rev-vdW-DF2 gives the formation of Mo(NH<sub>2</sub>)F<sub>6</sub>* and H* from Mo(NH<sub>3</sub>)F<sub>6</sub>* on the Mo/N-terminated β-Mo<sub>2</sub>N(001) slab (remark: the barrier may be too low, as DFT didn't follow the whole path) a d<sub>TS</sub>(N-H), breaking bond of 1.49 Å, a magnitude of the TS imaginary frequency with the slab atoms held fixed of 696 1/cm, a q<sub>ads</sub>(TS), net Bader charge of -1.35 e and a zero-point energy correction to the forward activation energy of -0.13 eV.
rev-vdW-DF2 gives the decomposition of surface-bound NH<sub>2</sub> to surface-bound NH and hydrogen adatom on Mo(321) a d<sub>TS</sub>(N-H), breaking bond of 1.34 Å, a magnitude of the TS imaginary frequency with the slab atoms held fixed of 1171 1/cm, a q<sub>ads</sub>(TS), net Bader charge of -0.83 e and a zero-point energy correction to the forward activation energy of -0.18 eV.
rev-vdW-DF2 predicts that the reaction Ti(N(CH3)2)2(NH3)* → Ti(HN(CH3)2)(N(CH3)2)(NH2)* on N/Ti-terminated TiN(100) has a d<sub>TS</sub>(N-H), breaking bond of 1.23 Å, a nitrogen-hydrogen distance in the activated complex (bond being formed) of 1.42 Å, a magnitude of the TS imaginary frequency with the slab atoms held fixed of 1014 1/cm, a q<sub>ads</sub>(TS), net Bader charge of 0.05 e and a zero-point energy correction to the forward activation energy of -0.14 eV.
rev-vdW-DF2 predicts that the reaction N2H4* → NH2NH* + H* on Ru(0001) precovered with 9.8 NH per nm² (1.02 nm² cell) (remark: the layer rearranges into a higher form than its reference, and a lower one may exist) has a d<sub>TS</sub>(N-H), breaking bond of 1.57 Å, a magnitude of the TS imaginary frequency with the slab atoms held fixed of 1072 1/cm, a q<sub>ads</sub>(TS), net Bader charge of -0.32 e and a zero-point energy correction to the forward activation energy of -0.26 eV.
rev-vdW-DF2 gives Ta(NH<sub>2</sub>)F<sub>5</sub>* dissociation to Ta(NH)F<sub>5</sub>* + H* over ε-TaN(10-11) with N termination (remark: the barrier may be far too high, as the path may not begin at the reactant's lowest pose; further bonds break past the saddle) a d<sub>TS</sub>(N-H), breaking bond of 1.44 Å, a magnitude of the TS imaginary frequency with the slab atoms held fixed of 1424 1/cm, a q<sub>ads</sub>(TS), net Bader charge of -1.02 e and a zero-point energy correction to the forward activation energy of -0.20 eV.